Simulation summary

1. KHgF3 (Pnma), element: F, temperature: 800, vacancies: 0: PET-MAD, by classical dynamics Arrhenius activation energy of F diffusivity in the defect-free lattice from MD with a universal interatomic potential 0.75 eV